DFT results

At the r2SCAN+rVV10 level, TlAuSe (Cmcm) shows an average volume per atom of 28 Å³ per atom.

At the r²SCAN level, MgPd6BBi (P42/mmc) shows a formation energy ΔEcp relative to the most competing phases of 26 meV per atom.

According to r²SCAN, PdAcH3 (Pm-3m) has an ω_max(Γ) without LO-TO splitting of 827 1/cm and a min. optical phonon freq. of -27 1/cm.

According to r²SCAN, RbBr3 (Pnma) has an E_f of -1.1 eV per atom. As measured, RbBr3 (Pnma) has a formation enthalpy of -100 kcal/mol (298 K).

According to HSE06, Na3BiZn2O6 (C2/m) has an average volume per atom of 12 Å³ per atom.

At the r2SCAN+D4 level, NbSeBr (R3m) shows an average volume per atom of 24 Å³ per atom.

At the HSE06+D3 level, KNH2 (P21/m) shows a calculated minimum direct band gap of 3.79 eV, a calculated density of 1.84 g cm⁻³ and a formation energy ΔEcp relative to the most competing phases of -112 meV per atom. Experiment gives it a density of 1.64 g/cm³ (298 K).

According to r²SCAN, Pt2ThSi2 (P4/nmm) has a calculated density of 12.56 g cm⁻³, a formation energy ΔEcp relative to the most competing phases of -110 meV per atom, an atomization energy per atom of 6.52 eV per atom and a DOS at the Fermi level of 0.29 per eV per atom.

At the r2SCAN+rVV10 level, InGa2AlSb4 (Pmn21) shows a calculated density of 5.30 g cm⁻³, a formation energy ΔEcp relative to the most competing phases of 24 meV per atom and an atomization energy per atom of 3.14 eV per atom.

At the DD-RSH-CAM with spin-orbit coupling level, In3ICl2 (C2/m) shows a calculated band gap Eg of 1.6 eV.

According to DD-RSH-CAM with spin-orbit coupling, RbLiSe (P4/nmm) has a calculated minimum direct energy gap less the fundamental gap with the dielectric-dependent range-separated hybrid DD-RSH-CAM of 0.07 eV.

At the r²SCAN level, OsLu2 (I4/mmm) shows an average volume per atom of 23 Å³ per atom.

At the r2SCAN+rVV10, from the Fermi surface level, AuLaGe (P63mc) shows an average Drude plasma frequency of 1.46 eV.

According to r²SCAN, Nb3Ba2RbO10 (P4/mmm) has a calculated band gap Eg of 1.9 eV.

According to HSE06, K2CaSnTe4 (I-42m) has a calculated band gap Eg of 1.8 eV.

According to PBE, Ti3Be2N4 (R-3m) has an average volume per atom of 9 Å³ per atom.